Calculated properties

Task: estimate the PET-OMAD-S (machine-learned potential) result for Al4P3N in Pm-3m (remark: doubtful: the cell and its end members may not have kept one structure).
Answer: formation energy referenced to the Fm-3m phases of AlN and AlP 396.5 meV atom⁻¹

Task: estimate the RPA@r2SCAN result for Al2PN in P4/mmm.
Answer: formation energy referenced to the Fm-3m phases of AlN and AlP 629.9 meV atom⁻¹